Calculated properties

| formula | case | theory | remark | Co interstitial/interstitialcy migration energy, [-101] direction [eV] | Co interstitial/interstitialcy migration energy, [1-21] direction [eV] |
|---|---|---|---|---|---|
| Co diffusion along the coincidence interface of Cu(111) with N-terminated wurtzite AlN(000-1) | 13:9 heterointerface supercell, azimuthal angle 13.9°, misfit strain of -2.2% and -2.2% accommodated in AlN | PBEsol | the same calculation in r2SCAN missed its lab check; an idealized interface; may depend on the cell's width; the cell's two interfaces act on each other across the thin layer | 0.83 | 0.83 |